First-principles data

DFT-r2SCAN predicts that monoclinic PrIO5(10-2) (space group C2/c) has a γ_surf of 0.72 J/m².

DFT-r2SCAN gives hexagonal CeMgPd(30-31) (space group P-62m) a γ_surf of 1.10 J/m².

DFT-r2SCAN gives the (01-12) surface of Zr8O2N3 (space group R-3m) a γ_surf of 1.50 J/m².

DFT-r2SCAN gives tetragonal AgSbN2(112) (space group I-42d) a γ_surf of 1.05 J/m².

DFT-r2SCAN gives monoclinic K3As2Te4(100) (space group C2/c) a γ_surf of 0.16 J/m².

DFT-r2SCAN gives cubic Co17Ni12(110) (space group I-43m) a γ_surf of 2.22 J/m².

DFT-r2SCAN predicts that trigonal ZrNb2Fe9(01-13) (space group P3m1) has a γ_surf of 2.52 J/m².

DFT-r2SCAN gives trigonal MgNb2Ru3(10-11) (space group P-3m1) a γ_surf of 2.69 J/m².

DFT-r2SCAN predicts that the (110) surface of MgGa2SnAs4 (space group I-4) (remark: may be polar) has a γ_surf of 0.71 J/m².

RPBE predicts that rhombohedral CuSiAsTe(10-14) (space group R3m) has a γ_surf of 0.20 J/m².

DFT-r2SCAN gives tetragonal TiBe4(102) (space group I4/mmm) (remark: perhaps lowered by a distortion) a γ_surf of 2.50 J/m².

DFT-r2SCAN gives tetragonal Ag2HgSiSe4(110) (space group I-42m) (remark: perhaps lowered by a distortion) a γ_surf of 0.30 J/m².

DFT-r2SCAN gives hexagonal Hf2TiN(10-11) (space group P63/mmc) a γ_surf of 2.06 J/m².

r2SCAN+rVV10 gives rocksalt holmium antimonide(100) a γ_surf of 0.78 J/m².

DFT-r2SCAN gives the (101) surface of Mn3FeGe2 (space group Amm2) a γ_surf of 1.16 J/m².

DFT-r2SCAN gives hexagonal Lu3Ni2Ga4(12-30) (space group P-6) (non-spin-polarized) a γ_surf of 1.62 J/m².

DFT-r2SCAN predicts that the (311) surface of PbTi2O6 (space group Pbcn) has a γ_surf of 1.00 J/m².

DFT-PBEsol gives rhombohedral Sr2Pb(AsO4)2(10-11) (space group R-3m) (remark: perhaps lowered by a distortion) a γ_surf of 0.91 J/m².

r2SCAN+rVV10 predicts that triclinic KBiCu2S3(010) (space group P-1) has a γ_surf of 0.36 J/m².

r2SCAN+rVV10 predicts that triclinic RbTlS4(1-10) (space group P1) (remark: perhaps lowered by a distortion) has a γ_surf of 0.26 J/m².

DFT-r2SCAN predicts that the (001) surface of IrCdIn (space group Pmmm) has a γ_surf of 1.10 J/m².

DFT-r2SCAN predicts that the (111) surface of GdCuSb2 (space group P4/nmm) has a γ_surf of 0.80 J/m².

DFT-r2SCAN predicts that orthorhombic Ca7Ge3N2(110) (space group Cmmm) has a γ_surf of 0.67 J/m².

DFT-r2SCAN gives hexagonal Sr3CoN3(10-12) (space group P63/m) a γ_surf of 0.83 J/m².

DFT-r2SCAN gives melilite-type Sr2MnSi2O7(102) (remark: perhaps lowered by a distortion) a γ_surf of 1.03 J/m².

DFT-PBEsol gives hexagonal YbAgGe(11-21) (space group P-62m) a γ_surf of 1.14 J/m².

DFT-r2SCAN gives trigonal SrBi2O6(2-1-11) (space group P-31m) a γ_surf of 0.82 J/m².

DFT-PBEsol gives tetragonal YPd2Si2(101) (space group I4/mmm) a γ_surf of 1.75 J/m².

DFT-r2SCAN predicts that half-Heusler MgCuBi(111) (space group F-43m) has a γ_surf of 0.89 J/m².

DFT-r2SCAN gives the (001) surface of HfNbN2 (space group P4/mmm) a γ_surf of 1.49 J/m².

r2SCAN+rVV10 predicts that monoclinic Zr24P8H(011) (space group P2) has a γ_surf of 2.10 J/m².

DFT-r2SCAN gives trigonal KCu4S4(10-13) (space group P-3m1) a γ_surf of 0.37 J/m².